First-principles data

wurtzite AlN (space group P63mc), Co substituting for Al (Co_{Al}), charge 0, spin 2, about Cs symmetry, nucleus: N with 3 Al at 1.88 Å and 1 Co at 1.96 Å, 1.96 Å from the atom with the most spin / PBEsol on HSE06 geometries (remark: not a gapped ground state in this method) / ¹⁴N isotropic hyperfine coupling constant 5.07 MHz / ¹⁴N anisotropic hyperfine constant b (A∥ = a + 2b) 1.43 MHz / C_Q(¹⁴N) 0.77 MHz / net unpaired spin inside the atomic Voronoi polyhedron 0.225 electrons
h-BN (space group P63/mmc), Mg on B's site next to a vacancy of N, at the measured lattice, charge -1, spin 1/2, about Cs symmetry, nucleus: N with 3 B at 1.44 to 1.45 Å, 3.48 Å from the atom with the most spin, mean of 2 alike / hybrid DFT (HSE06) / ¹⁴N isotropic hyperfine coupling constant 2.72 MHz / ¹⁴N anisotropic hyperfine constant b (A∥ = a + 2b) 0.59 MHz / C_Q(¹⁴N) -0.14 MHz / quadrupolar asymmetry parameter η_Q 0.51 / net unpaired spin inside the atomic Voronoi polyhedron 0.015 electrons / s-projected spin magnetization within the atom's PAW sphere 0.001 electrons
wurtzite GaN (space group P63mc), Mn on Ga's site next to a vacancy of Ga, charge +1, spin 2, about C1 symmetry, nucleus: N with 3 Ga at 1.93 Å, 5.13 Å from the atom with the most spin / hybrid DFT (HSE06) (remark: a state with opposed spins is lower; the ground state is unsure) / ¹⁴N isotropic hyperfine coupling constant 9.13 MHz / ¹⁴N anisotropic hyperfine constant b (A∥ = a + 2b) 9.43 MHz / C_Q(¹⁴N) 4.09 MHz / quadrupolar asymmetry parameter η_Q 0.02 / net unpaired spin inside the atomic Voronoi polyhedron 0.827 electrons / s-projected spin magnetization within the atom's PAW sphere 0.023 electrons
Si2N2O (space group Cmc21), N on O's site next to N on O's site, charge +1, spin 1/2, about Cs symmetry, nucleus: N with 3 Si at 1.70 to 1.73 Å, 2.75 Å from the atom with the most spin, mean of 2 alike / DD-PBE0 on HSE06 geometries / ¹⁴N isotropic hyperfine coupling constant 2.62 MHz / ¹⁴N anisotropic hyperfine constant b (A∥ = a + 2b) 0.89 MHz / C_Q(¹⁴N) -2.35 MHz / net unpaired spin inside the atomic Voronoi polyhedron 0.013 electrons
m-HfO2, Ta–N complex (Ta_{Hf}–N_{O}), charge +1, spin 1/2, on the O site with 3 Hf at a mean 2.08 Å, about C1 symmetry, nucleus: N with 1 Ta at 2.02 Å and 2 Hf at 2.16 to 2.22 Å, part of the defect and with the most spin / r2SCAN on HSE06 geometries (remark: this charge is never the stable one; in a test radical the isotropic part was over 25% off the all-electron value) / ¹⁴N isotropic hyperfine coupling constant 42.9 MHz / ¹⁴N anisotropic hyperfine constant b (A∥ = a + 2b) 36.0 MHz
beta-Si3N4 (space group P63/m), Si–C complex (Si_{N}–C_{N}), charge -1, spin 1/2, on the N site with 3 Si at a mean 1.73 Å and the N site with 3 Si at a mean 1.73 Å, about C1 symmetry, nucleus: N with 3 Si at 1.71 to 1.75 Å, 1.75 Å from the atom with the most spin / DD-PBE0 on HSE06 geometries (remark: this charge is never the stable one) / ¹⁴N isotropic hyperfine coupling constant 44.6 MHz / ¹⁴N anisotropic hyperfine constant b (A∥ = a + 2b) 2.04 MHz / C_Q(¹⁴N) -2.04 MHz / net unpaired spin inside the atomic Voronoi polyhedron 0.055 electrons
monoclinic ZrO2 (space group P21/c), N on O's site next to Y on Zr's site, charge +1, spin 1/2, on the O site with 3 Zr at a mean 2.09 Å, about C1 symmetry, nucleus: N with 1 O at 1.38 Å, 2 Zr at 2.17 to 2.28 Å and 1 Y at 3.02 Å, part of the defect and with the most spin / hybrid DFT (HSE06) / ¹⁴N isotropic hyperfine coupling constant 32.1 MHz / ¹⁴N anisotropic hyperfine constant b (A∥ = a + 2b) 39.8 MHz / C_Q(¹⁴N) -6.80 MHz / quadrupolar asymmetry parameter η_Q 0.52 / net unpaired spin inside the atomic Voronoi polyhedron 0.776 electrons / s-projected spin magnetization within the atom's PAW sphere 0.021 electrons